{"compound": "BaPt₄Cd", "space_group": "No. 216", "method": "optB86b-vdW", "DOS within ~0.2 eV of E_F [states/eV per atom]": 0.746}
{"compound": "Cd₅HgTe₆", "space_group": "No. 157", "method": "r2SCAN meta-GGA", "volume [Å³ per atom]": 35.3}
{"compound": "Ta2TiNb3", "space_group": "R-3m", "method": "WC", "DOS within ~0.2 eV of E_F [states/eV per atom]": 1.091}
{"compound": "Cs₂NaAlBr₆", "space_group": "No. 225", "method": "r2SCAN+D3(BJ)-ATM", "volume [Å³ per atom]": 31.7}
{"compound": "ordered Rb₂Te₀.₅Se₀.₅", "space_group": "No. 123", "method": "HSE06 hybrid DFT", "volume [Å³ per atom]": 47.9}
{"compound": "BaNiZnF6", "space_group": "P312", "method": "HSE06 hybrid DFT", "remark": "doubtful: two programs disagree under PBEsol", "theoretical band gap [eV]": 6.24}
{"compound": "C11b Zr₂Pd", "system": "+1.5% shear strain between [110] and [001]", "method": "HSE06 hybrid DFT", "remark": "without LO-TO splitting", "highest phonon wavenumber at q = 0 (without LO–TO splitting) [1/cm]": 238}
{"compound": "Ga₂B₃P₅", "space_group": "No. 44", "method": "PET-OMAD-S (machine-learned potential)", "lowest optical-branch frequency at the BZ center (negative for an imaginary mode) [1/cm]": 88.62, "directionally averaged lattice thermal conductivity κ_L at 300 K [W/m·K]": 46.86, "lattice thermal conductivity (κ_xx + κ_yy + κ_zz)/3 at 300 K with one isotope per element [W/m·K]": 49.75}
{"compound": "ZnN₆", "space_group": "No. 5", "system": "-1.6% biaxial strain in the (001) plane", "method": "r2SCAN meta-GGA", "lattice parameter a [Å]": 10.80, "lattice constant b [Å]": 5.540, "theoretical density [g/cc]": 2.573, "mean distance to the closest neighbouring atom [Å]": 1.278, "shortest N nearest-neighbour distance [Å]": 1.133, "distance from N to its farthest first-shell neighbor [Å]": 1.220}
{"compound": "SrGe2Cl6", "space_group": "C2/m", "method": "rVV10", "highest phonon frequency at q = 0 for the cell used in the calculation [1/cm]": 230.3}
{"compound": "CaCuF₆", "space_group": "No. 148", "system": "+0.8% biaxial strain in the (0001) plane", "method": "SevenNet-l3i5 (machine-learned potential)", "volume [Å³ per atom]": 14.2}
{"compound": "MgCdZnS₃", "space_group": "No. 8", "method": "mTASK", "m_h* (harmonic average over directions) [m0]": 0.624}
{"compound": "SrAl4O7", "space_group": "C2/c", "system": "+2% biaxial strain in the (001) plane", "method": "SCAN+rVV10", "strain energy [meV atom⁻¹]": 6.682, "⟨σ_∥⟩ (tension positive) [GPa]": 4.144}
{"compound": "HgSb2Se2Cl2", "space_group": "C2/m", "method": "PET-OMAD-S+D3(BJ) (machine-learned potential)", "volume [Å³ per atom]": 25.3}
{"compound": "MgLaMn₂Al", "space_group": "No. 22", "method": "HSE06 hybrid DFT", "remark": "doubtful", "volume [Å³ per atom]": 24.0}
{"compound": "HfPdCuIn", "space_group": "No. 216", "method": "DFT-LDA", "DOS within ~0.2 eV of E_F [states/eV per atom]": 0.369, "avg. Fermi velocity v_F [10⁵ m/s]": 5.229}